Computed values

Crystal & Symmetry & System & Functional & Result \\
\hline
Li2CdTiTe4 & I-42m & start: r²SCAN & GW (G0W0 from r2SCAN) & calculated Eg 1.77 eV \\
KLi5Nb6O12 & No. 164 & - & DFT-r2SCAN & B0 164 GPa \\
MgZnSi2N4 & No. 7 & - & r2SCAN+rVV10 & formation energy per atom -1.23 eV atom⁻¹ \\
Sn2Ir3O10 & No. 65 & (100) facet, slab: large & the study of adsorption in BEEF-vdW (on RPBE's structures) & BEEF-vdW ensemble uncertainty in the O adsorption energy 0.28 eV; BEEF-vdW ensemble spread in ΔE_ads(OOH) 0.40 eV; BEEF-vdW error estimate for the adsorption energy of O relative to that of OOH 0.17 eV \\